[PBEsol] TiCrN2 (P-3m1), +1% biaxial strain in the (0001) plane, other dimensions held: magnetization M = 0.58 μB per atom
[PET-OMat-S (machine-learned potential)] Fe1 Ga2 Ge2 Mo1 (P-4m2): V/N = 16.1 Å³/atom
[r2SCAN] LiCaInF6 (P-31c) (remark: doubtful: it includes the strain energy of another functional's geometry): E_form = -3.34 eV atom⁻¹
[LDA] As1 In4 P1 Sb2 (Aem2): ρ_calc = 5.657 g/cm3, nearest-neighbor distance averaged over all atoms = 2.612 Å, cell length a = 8.785 Å, unit-cell edge length b = 8.762 Å, c-axis lattice parameter = 12.34 Å
[PBE+U] FeGaAlO4 (Imma): magnetization M = 0.00 μB per atom
[MACE-MPA-0 (machine-learned potential)] Nb1 P4 (P4/mmm): V/N = 16.5 Å³/atom
[PBEsol] Ba2 Bi1 O6 Ta1 (R-3): ρ_calc = 8.134 g/cm3, nearest-neighbor distance averaged over all atoms = 2.164 Å, cell length a = 6.072 Å, c-axis lattice parameter = 14.59 Å, minimum distance from Bi to any other atom = 2.337 Å
[PBE] Hf2 N5 Ti2 V1 (R-3m): E_form = -1.56 eV atom⁻¹
[rSCAN] K1 Nb1 S3 (R3m): harmonic mean of the directional hole effective masses = 0.655 mₑ
[PET-MAD-S 1.6 (machine-learned potential)] SnGe7Si4 (P3m1): E_form = 0.07 eV atom⁻¹
[vdW-DF-cx] Hf1 N1 Zr1 (Cmmm): density of states within about 0.2 eV of the Fermi energy = 0.469 states/eV per atom
[PBE] ZrTiSi2 (Pmn21), +1% biaxial strain in the (001) plane: V/N = 16.6 Å³/atom